r2SCAN+SOC run on Ru5Pt (P-62m), neutral Ru-on-Pt antisite, 36-atom cell, Ru-rich finished: formation energy = -0.2 eV
DFT-PBEsol run on Ta2Nb5 (I4/mmm), (110) surface, 9.3 Å film finished: WF = 4.7 eV
DFT-PBEsol run on CrAl4 (I4/m), (101) surface, 12.1 Å film finished: WF = 4.3 eV
DFT-PBEsol run on TaMo₁₅ (Pm3̄m) finished: DOS near E_F (about ±0.4 eV) = 0.605 states/eV per atom